| formula | symmetry | case | theory | remark | D(E) averaged from about 0.4 eV below to about 0.4 eV above EF [states/eV per atom] |
|---|---|---|---|---|---|
| Ru2CoPtSi8 | R-3m | - | LDA | - | 0.417 |
| TiW₂MoS₈ | P3m1, No. 156 | ε_[112̄0] = -1.5%, uniaxial | PBE+D3(BJ) | doubtful: the average over energy may be far from the value at the Fermi level itself, and can even change the other way | 0.135 |